DFT results

| Crystal | System | Theory | Remark | Initial-state O 1s core-level binding energy shift relative to the O average in the defect-free film [eV] | Defect-induced initial-state shift in the O 1s binding energy of the same atom [eV] |
|---|---|---|---|---|---|
| amorphous In-Ga-Zn-O (In:Ga:Zn = 4:1:1) | O atom (bonded to 3 In and 1 Zn; 2.86 Å from the defect) at interstitial H (charge -1; as H on metal; nearest metals In at 1.9 Å, In at 2.1 Å, In at 2.9 Å, In at 3.0 Å and Zn at 3.4 Å) | DFT (r2SCAN) | not checked against measurements; a learned potential made the glass; usually not the lowest form at this charge; without the cell's charged background, about 0.2 eV higher per unit of positive charge; with the core hole its sign may differ | 0.25 | -0.32 |